Simulation summary

According to DFT (r2SCAN), the (101) surface of Ga₄Ce₃Cl [I4/mcm, no. 140] (a half-occupied layer of Cl termination above Ga) has a vacuum work function of 3.64 eV. At the r2SCAN+rVV10 level, the (0001) surface of Bi₃Te₄ [R-3m, no. 166] (Te termination above Bi) shows a vacuum work function of 4.43 eV. According to DFT (r2SCAN), the (010) surface of RuCa₂O₄ [P2₁/c, no. 14] (O termination above O and Ca₂Ru) has a vacuum work function of 4.06 eV. At the DFT (r2SCAN) level, the (111) surface of SrLaPd4 [F-43m] (ending in half a plane of Sr over Pd) shows a vacuum work function of 3.29 eV. At the DFT (r2SCAN) level, the (001) surface of Ca2Pd2Ga [C2/c] (ending in Ca over 2 Pd) shows a vacuum work function of 2.59 eV. According to DFT (r2SCAN), the (111) surface of B2 TlSm (a half-occupied layer of Tl termination above Sm) has a vacuum work function of 3.54 eV. At the DFT (r2SCAN) level, the (11-20) surface of ZrIr3B4 [P63/m] (ending in B over half a plane of Ir, half a plane of B and 2 Ir) shows a vacuum work function of 5.04 eV. According to DFT (r2SCAN), the (001) surface of MoVAs₂ [Pmc2₁, no. 26] (As termination above Mo) has a vacuum work function of 5.11 eV. According to DFT (r2SCAN), the (111) surface of L12 Ti3Al [Pm-3m] (ending in Ti3Al over Ti3Al) has a vacuum work function of 4.33 eV. According to DFT (r2SCAN), the (011) surface of WTi [Pmmn, no. 59] (a half-occupied layer of Ti termination above WTi) has a vacuum work function of 3.66 eV. According to DFT (r2SCAN), the (0001) surface of Ti₅Si₂C₃ MAX phase (Ti termination above C) has a vacuum work function of 4.72 eV. According to r2SCAN+rVV10, the (110) surface of LaSb₂ [Cmce, no. 64] (LaSb₂ termination above LaSb₂) has a vacuum work function of 3.59 eV. At the r2SCAN+rVV10 level, the (100) surface of BiSnZr [P4/nmm, no. 129] (BiSnZr termination above BiSnZr) shows a vacuum work function of 4.21 eV. At the DFT (r2SCAN) level, the (101) surface of B11 AgZr [P4/nmm, no. 129] (a half-occupied layer of Zr termination above Zr) shows a vacuum work function of 3.36 eV. At the DFT (r2SCAN) level, the (100) surface of ScZrAl2 [P4/mmm] (ending in ScZr over 2 Al) shows a vacuum work function of 3.41 eV. According to DFT (r2SCAN), the (001) surface of Rh₂NiLa₂ [Cmce, no. 64] (a half-occupied layer of Ni termination above La) has a vacuum work function of 2.41 eV.